Crystal; Symmetry; Method; Remark; Result
defect chalcopyrite ZnGa2Se4; I-4; PET-OMAD-S (machine-learned potential); -; "elastic stiffness c44 37.31 GPa; Γ-point frequency of the computational cell's topmost phonon branch 253.3 cm-1; VRH Poisson's ratio 0.230; longitudinal sound velocity v_l (polycrystalline) 3.823 km/s; aggregate shear-wave velocity V_S 2.265 km/s; elastic Debye temperature θ_D 260.7 K"
InScMo2O8; P-3m1; DFT (LDA); doubtful; CBM effective mass 1.30 m0